bilayer of PtSSe (S-Pt-Se from the bottom) on PtSSe (Se-Pt-S from the bottom) in AcB AcB stacking, sites lettered from the bottom, anions in capitals by rev-vdW-DF2 (remark: not checked against measurements) -> valence-band maximum (VBM) vs. vacuum above the slab -4.953 eV, E$_{C}$ − E$_{vac}$,top -4.563 eV
adsorbed CH$_{3}$CNCH$_{3}$ on Al-terminated NiAl(100) by RPBE//rev-vdW-DF2 (remark: the same calculation in rev-vdW-DF2 missed its lab check) -> formation energy E$_{f}$ with respect to gaseous CH$_{4}$, NH$_{3}$ and H$_{2}$ 2.66 eV
zinc-blende GaSb [F-43m], Rh on Ga's site, with the pure elements as reservoirs by DFT-HSE06 (remark: an unsure finite-size correction; a lower state may be missing; a hybrid suits this metal reservoir poorly; not checked against measurements) -> formation energy with the Fermi level at midgap 1.08 eV, defect charge state q (E$_{F}$ at midgap) 0.00 e, defect formation energy at the valence band maximum (q = 0) 1.08 eV
CHCHCHCHCH adsorbed on Rh(100) by r2SCAN+rVV10//rev-vdW-DF2 (remark: the same calculation in rev-vdW-DF2 missed its lab check) -> E$_{f}$ (vs. CH$_{4}$(g), H$_{2}$(g)) 3.97 eV
α-cristobalite SiO$_{2}$(101) surface with 4.9 NH$_{2}$/nm², band of the twist of NH2 bonded to Hf and Si (the higher in wavenumber of 2 such; one mode per cell) at the reacting site after the step N-H* + HfCl4 → N-HfCl3* + HCl, 1.6 nm² cell by DFT-PBEsol (remark: not checked against measurements; one of several forms of this termination; the product may have lower forms; rough, from few k-points) -> per-cell infrared absorption intensity summed over x and y in the surface plane 84 km/mol
AlN(10$\bar{1}$0) with coadsorbed NH$_{2}$ and H, one on each first-layer Al and N atom, respectively, Cl atom (bonded to Mo; Cl-Mo 2.31 Å) of intact adsorbed MoO2Cl2, coverage 1.08 per nm² by r2SCAN ΔSCF on r2SCAN+rVV10 geometries (remark: its lab check passed, but had no case like this) -> Cl 2p3/2 core ionization energy (relative to the vacuum level of the surface with no adsorbate, calibrated using one experimental peak) 202.67 eV
clean m-ZrO$_{2}$($\bar{1}$11), Zr atom (bonded to 4 N, and to 2 O of the surface) of intact adsorbed Zr(NEtMe)4, coverage 0.75 per nm² by PBEsol ΔSCF on r2SCAN+rVV10 geometries (remark: not checked against measurements; less sure for a transition metal in a compound) -> core-level Zr 3d5/2 binding-energy shift (relative to Zr bonded to 4 N in gaseous Zr(NEtMe)4) 0.51 eV
Ga-Zn-O in the amorphous phase (Ga:Zn at. ratio 1:5), O atom (bonded to 1 Ga and 3 Zn; 3.14 Å from the defect) at an O vacancy holding one H (charge +1; as H on metal; the missing O was bonded to 4 Zn; nearest metals Zn at 1.8 Å, Zn at 1.9 Å, Zn at 2.6 Å, Zn at 2.7 Å and Zn at 3.1 Å) by DFT-r2SCAN (remark: not checked against measurements; a learned potential made the glass; without the cell's charged background, about 0.2 eV higher per unit of positive charge; with the core hole its sign may differ) -> initial-state O 1s core-level shift (CLS) from the mean O binding energy in the defect-free film 0.81 eV, defect-induced initial-state shift in the O 1s binding energy of the same atom -0.01 eV
the aqueous cleavage of the In-N bond of In(NH2)2(NH3)-NHIn(NH2)2(NH3) (a cluster model of InN) by HF with H3O⁺, 3 further explicit waters, etchant at 1 mol/L, its parts already together, a path on which the metal first binds the new group by ωB97M-V/SMD//B3LYP-D4 (remark: this method missed its lab check; the change with temperature is unreliable; the metal has fewer neighbors than in many solids, so may react far more easily than its film; the metal may hold too few waters; ωB97M-V's barriers on metals are below measured ones; forms with a further bridge, which can be much lower, were left out) -> Gibbs free energy of activation ΔG‡ at 80 °C for the greatest climb from the reactants or any previously reached minimum 86.6 kJ mol⁻¹, log10 of the per-bond transition state theory rate in s⁻¹ at 80 °C with 1 M preformed etchant complex 0.1
clean Mo(110) surface, Co atom (in C11H10Co2O5; bonded to 4 C and Co, and to 2 Mo of the surface) of the adsorbed product of the step CCTBA → CO* + C11H10Co2O5* (CCTBA dissociates at its Co-C bond), coverage 0.89 per nm² by r2SCAN ΔSCF on r2SCAN+rVV10 geometries (remark: its lab check passed, but had no case like this; its calibration, in a metal, may not carry over; the product may have lower forms; less sure for a transition metal in a compound) -> Co 2p3/2 binding energy (referenced to the Fermi level, calibrated to one measured line) 778.96 eV
amorphous In-Ga-Zn-O (In:Ga:Zn = 4:1:1), O atom (bonded to 3 In at 2.06 to 2.14 Å), defect-free, quenched sample 6 by r2SCAN with semicore states (remark: such values missed their lab check; a learned potential made the glass) -> NQCC C_Q for ¹⁷O 4.05 MHz
BN (boron nitride), N primary knock-on atom (PKA), hexagonal BN structure, bonded to 3 B, 192-atom cell at 0 K, at r2SCAN+rVV10's lattice, kicked along [0.76 -1 0.24 -0.22], 24° from pointing at a bonded neighbour, on a line that passes 0.6 Å from the B atom 1.3 Å ahead by r2SCAN molecular dynamics (remark: not checked against measurements; from the kinematics of one head-on collision with a free atom) -> kinematic threshold energy E$_{th}$ of incident H ions for any lasting lattice damage 124 eV, kinematic threshold energy E$_{th}$ of incident He ions for any lasting lattice damage 45.0 eV, kinematic threshold energy E$_{th}$ of incident B ions for any lasting lattice damage 31.6 eV, kinematic threshold energy E$_{th}$ of incident F ions for any lasting lattice damage 31.8 eV, kinematic threshold energy E$_{th}$ of incident Ar ions for any lasting lattice damage 40.5 eV, kinematic threshold energy E$_{th}$ of incident As ions for any lasting lattice damage 58.6 eV
A-type lanthana, Ti substituting for La (TiLa), net spin 0 μB at charge +1 and 1 μB at charge 0 by DD-r2SCAN -> (+1/0) donor level above the valence band 4.43 eV, (+1/0) donor level below the conduction band 1.60 eV
α-aluminum oxide, Cu-Ca pair (Cu$_{\mathrm{i}}$–Ca$_{\mathrm{Al}}$), charge 0, atom: Cu with 6 O at 2.01 to 2.13 Å and 2 Al at 2.17 to 2.29 Å, part of the defect by r2SCAN ΔSCF (remark: such values missed their lab check, which had only other elements) -> Cu 2p BE shift referenced to the copper-on-aluminum defect with charge -2 2.44 eV, Cu 2p BE shift due to initial-state effects, relative to the Cu-on-Al defect at q = -2 2.39 eV, final-state contribution to the Cu 2p core-level shift relative to Cu on the Al site in charge state -2 0.05 eV
ZrSiO$_{4}$ (zirconium silicate) [I4$_{1}$/amd], H-H pair (H$_{\mathrm{i}}$–H$_{\mathrm{i}}$), charge 0, C2 symmetry, local vibrational mode: the 2nd highest of 2, mainly a rattling of the whole H2 molecule by DFT-r2SCAN -> mode kinetic energy fraction on one of the two defect H atoms 0.47, mode kinetic energy fraction on the second of the defect's two H atoms 0.46, tilt of the oscillation direction away from the c-axis for one of the two H atoms of the defect complex 84 °
Si(100)-(2×1), with one OH and one H on each dimer, and every OH on the same side of the row, Cl atom (in Cl3Sn; bonded to Sn; accepting an H bond from O; one of 3 alike) of reacted SnCl4 (split into Cl3Sn (on Si) and Cl (on Si)), coverage 0.85 per nm² by PBEsol ΔSCF on r2SCAN+rVV10 geometries (remark: its lab check passed, but had no case like this; the surface is metastable, as it has a lower form; other products may be lower) -> Cl 2p3/2 core ionization energy (relative to the vacuum level of the surface with no adsorbate, calibrated using one experimental peak) 203.35 eV
antipolar orthorhombic Pbca Hf$_{0.5}$Zr$_{0.5}$O$_{2}$ with an erbium cation fraction of 6.25% and a compensating oxygen-vacancy concentration of 1.56% of O sites, clamped to the polar phase's (001) plane at +2% biaxial strain, in its own lowest orientation, one quasi-random Hf15Zr15Er2O63 cell by r2SCAN+rVV10 (remark: not checked against measurements) -> energy referenced to the polar Pca21 film -23.1 meV per formula unit
bare Re(0001) surface, ordered monolayer of the thiol C4H10S (R-SH → RS* + ½ H2, R = butyl), 4.36 molecules per nm², 2 per cell by optB88-vdW on rev-vdW-DF2 geometries (remark: not checked against measurements) -> ΔE$_{rxn}$ per molecule (vs uncoated surface + gas, negative if favourable) -2.31 eV
Ta$_{2}$C (tantalum hemicarbide) [P$\bar{3}$m1], Fe interstitial defect (Fe$_{\mathrm{i}}$) by DFT-r2SCAN -> Fe Bader charge -1.34 e, magnetic moment on the Fe atom 1.78 Bohr magnetons, Ω$_{rel}$ 15.0 Å^3, minimum Fe-Ta distance 2.33 Å, minimum Fe-C distance 2.48 Å
Ga-Zn-O in the amorphous phase (Ga:Zn at. ratio 1:2), O atom (of a hydroxyl; neighbours Zn at 2.06 Å (which has 4 O), Zn at 2.21 Å (4 O), Zn at 2.30 Å (5 O); H at 0.973 Å; 0.97 Å from the defect) at interstitial H (charge +1; as a hydroxyl; nearest metals Zn at 2.5 Å, Zn at 2.5 Å, Zn at 2.7 Å, Zn at 2.9 Å and Zn at 3.2 Å), 1 eV broadening, energy scale calibrated to ZnO's measured peak by r2SCAN with half a core hole (remark: not checked against measurements; a learned potential made the glass; includes a lasting rearrangement of the glass) -> O K-edge absorption cross section at the 1st of 3 peaks 1.16 Mb, O K-edge XANES peak height (absolute cross section, 2nd of 3 peaks) 1.38 Mb, O K-edge absorption cross section at the 3rd of 3 peaks 0.90 Mb
Ru (ruthenium) [Fm$\bar{3}$m], in tension along [221], other stresses relaxed by DFT-r2SCAN (remark: past the first instability in r2SCAN) -> d(Ru–Ru) (most elongated Ru–Ru bond, tensile strain ε = 5%) 2.803 Å, d(Ru–Ru) (most elongated Ru–Ru bond, tensile strain ε = 7.5%) 2.868 Å, d(Ru–Ru) (most elongated Ru–Ru bond, tensile strain ε = 10%) 2.933 Å, d(Ru–Ru) (most elongated Ru–Ru bond, tensile strain ε = 12.5%) 3.001 Å, d(Ru–Ru) (most elongated Ru–Ru bond, tensile strain ε = 15%) 3.072 Å, d(Ru–Ru) (most elongated Ru–Ru bond, tensile strain ε = 16.2%) 3.108 Å
van der Waals heterobilayer of ZnBr$_{2}$ (CdI$_{2}$ structure) on PtSe$_{2}$, antiparallel, in AbC AcB stacking, sites lettered from the bottom, anions in capitals, strained to a common lattice by HSE06 on r2SCAN+rVV10 geometries (remark: not checked against measurements) -> zone-center VBM energy with the top-side vacuum level set to zero -5.949 eV, layer-projected weight of the valence band maximum (VBM) on layer 1 from the bottom 100 %, layer-projected weight of the valence band maximum (VBM) on layer 2 from the bottom 0.00 %, CBM energy vs. the upper vacuum level (at 0.44 of Γ→M) -3.993 eV, share of the CBM partial charge density in layer 1 from the bottom 98 %, share of the CBM partial charge density in layer 2 from the bottom 2 %
clean Cu(111) surface, surface Cu atom (bonded to 9 Cu, and to Mo of the adsorbate; 0.1 Å below the adsorbate-free surface's top heavy atom; Cu-Cu 2.45 to 2.58 Å, Cu-adsorbate Mo 3.07 Å) beside the adsorbed product of the step MoO2Cl2 → MoOCl2* + O*, coverage 1.14 per nm² by RPBE ΔSCF on r2SCAN+rVV10 geometries (remark: its lab check passed, but had no case like this; not fully relaxed in its magnetic state; the product may have lower forms) -> Cu 2p3/2 binding energy (referenced to the Fermi level, calibrated to one measured line) 932.69 eV, E$_{B}$(Cu 2p3/2) − E$_{B}$(substrate Cu 2p3/2) -0.12 eV
the reaction Al(CH3)2* → Al(CH3)* + CH3* on Al/Rh-terminated RhAl(110) precovered with 8.9 C per nm², 1.01 nm² cell by harmonic transition-state theory on r2SCAN+rVV10//rev-vdW-DF2 (remark: the same calculation in rev-vdW-DF2 missed its lab check on clean surfaces' barriers; the surface itself rearranges; the layer rearranges into a lower form than its reference; the layer has a lower arrangement that the search missed; counts from the reactant's rearranged layer; the top may be too high, as its layer is in a higher form than the reactant's; may include a further rebuilding of the surface; the layer is metastable; no saddle, and the path may rise further) -> base-10 logarithm of the forward reaction rate constant in s⁻¹ at 200 °C 8.4, base-10 logarithm of the forward reaction rate constant in s⁻¹ at 300 °C 9.3, base-10 logarithm of the forward reaction rate constant in s⁻¹ at 400 °C 10.0, log₁₀(k_−1/s⁻¹), reverse step, per site with θ = 1 for each reacting adsorbate, T = 300 °C 4.7